DFT results

CaAs2O6 (No. 162), at 600 K by DFT-r2SCAN -> lattice contribution to the thermal conductivity along a within one grain of size 100 nm 8.2 W/(m K), phonon thermal conductivity in the b direction inside one 100 nm grain 8.2 W/(m K), c-axis κ_ph within one 100 nm crystallite 2.9 W/(m K)
MgAl2SiN4 (No. 121) by DFT-r2SCAN -> position of the strongest infrared absorption band 679 1/cm, intensity of the strongest IR band 3080 km/mol, total IR intensity 8330 km/mol, highest polar longitudinal optical phonon frequency 964 1/cm
Au3P11 (No. 8) by DFT-r2SCAN (remark: signs depend on the cell's orientation) -> d32 coefficient for second-harmonic generation 60.1 pm/V, d11 coefficient for second-harmonic generation -50.9 pm/V, d33 coefficient for second-harmonic generation -44.9 pm/V, d13 coefficient for second-harmonic generation 2.84 pm/V, d31 coefficient for second-harmonic generation -1.94 pm/V, d12 coefficient for second-harmonic generation -0.95 pm/V
SrEr2O4 (No. 62) by DFT-r2SCAN -> Sr a-axis RMS displacement at 298 K 0.078 Å, √⟨u_b²⟩ of Sr at 298 K 0.075 Å, root mean square atomic displacement (Sr, ∥ c, 298 K) 0.079 Å, Er a-axis RMS displacement at 298 K 0.066 Å, √⟨u_b²⟩ of Er at 298 K 0.058 Å, root mean square atomic displacement (Er, ∥ c, 298 K) 0.063 Å
BaCa2As2 (No. 164) by r2SCAN+rVV10 -> mean Ba on-site force constant 54 N/m, mean Ca on-site force constant 80 N/m, mean As on-site force constant 79 N/m
β-SrSi2 (I41/amd) by r2SCAN + spin-orbit coupling (remark: The undoped crystal's own electrons and holes change the coefficient by 10 μV/K or more up to 10²¹ per cm³ at 300 K, up to 10²¹ at 600 K and up to 10²¹ at 900 K, and the second set's often at heavier doping and lower temperature too. Those values, of which some even have their sign reversed, hang on the overlap, and on giving electrons and holes the same relaxation time. r2SCAN can close a real gap. HSE06 gives these bands no gap) -> Seebeck coefficient along a at zero doping and T = 300 K -2 μV K⁻¹, Seebeck coefficient along a at zero doping and T = 600 K -3 μV K⁻¹, Seebeck coefficient along a at zero doping and T = 900 K -4 μV K⁻¹, undoped c-axis Seebeck coefficient at 300 K 0 μV K⁻¹, undoped c-axis Seebeck coefficient at 600 K 2 μV K⁻¹, undoped c-axis Seebeck coefficient at 900 K 3 μV K⁻¹
Sr2Mg2P3 (No. 12) by DFT-r2SCAN -> electronic part of the relative permittivity (ε_el) 7.51, ε_ionic 7.08, index of refraction 2.74, birefringence Δn 0.115, reflectivity below the band gap 0.216, high-frequency polarizability α_∞ 27.5 Å³ per formula unit
BaSr2Ge3O9 (No. 2), at 600 K by DFT-r2SCAN -> a-axis lattice thermal conductivity 1.0 W/(m K), κ_L,b 1.0 W/(m K), lattice thermal conductivity along the c axis 1.1 W/(m K)
monoclinic SiP2O7 (No. 14), at 600 K by DFT-r2SCAN -> frequency at which the normalised accumulated lattice thermal conductivity reaches 50% 112 1/cm, frequency at which the normalised accumulated lattice thermal conductivity reaches 90% 467 1/cm
SrPdO3 (No. 63), at 300 K by DFT-r2SCAN -> κ_lat 25 W/(m K), isotope-pure lattice thermal conductivity (LTC) 26 W/(m K), lattice thermal conductivity at a grain size of 100 nm 15 W/(m K), thermal diffusivity of the lattice 9.4 mm²/s, isochoric volumetric heat capacity 2.65 MJ/(m³ K), heat-capacity-weighted anharmonic linewidth-to-frequency ratio in percent 0.64
GaVO4 (No. 63), at 600 K by DFT-r2SCAN -> κ_lat 6.0 W/(m K), isotope-pure lattice thermal conductivity (LTC) 6.1 W/(m K), lattice thermal conductivity at a grain size of 100 nm 4.5 W/(m K), thermal diffusivity of the lattice 1.9 mm²/s, isochoric volumetric heat capacity 3.26 MJ/(m³ K), heat-capacity-weighted anharmonic linewidth-to-frequency ratio in percent 3.7
HfTaVO6 (No. 102) by r2SCAN+U and HSE06 -> static ε_r 34.2
1T-TiS2 (P-3m1), S 2p3/2 core level by DFT-HSE06 -> VBM-referenced binding energy (BE) 160.45 eV
AgTeO3 (P21/m), holes by r2SCAN + spin-orbit coupling -> Seebeck coefficient at 900 K and a carrier concentration of 1e+18 cm⁻³ 811 μV K⁻¹, Seebeck coefficient at 900 K and a carrier concentration of 1e+19 cm⁻³ 616 μV K⁻¹, Seebeck coefficient at 900 K and a carrier concentration of 1e+20 cm⁻³ 417 μV K⁻¹, Seebeck coefficient at 900 K and a carrier concentration of 1e+21 cm⁻³ 217 μV K⁻¹
Ni(O2)F (C2221), at 300 K by r2SCAN+U -> heat-carrier mean free path (median) 5.5 nm, median velocity of the phonons responsible for heat conduction 3.4 km s⁻¹, median lifetime of the phonons responsible for heat conduction 1.5 ps
Sr3TaP3O (Pnma) by r2SCAN+rVV10 -> maximum phonon wavenumber 696 1/cm, maximum longitudinal phonon frequency at the Gamma point 696 1/cm, average phonon wavenumber 212 1/cm, first-moment Debye temperature 406 K, max. phononic bandgap width 237 1/cm, zero-point vibrational energy (ZPVE) 39.4 meV atom⁻¹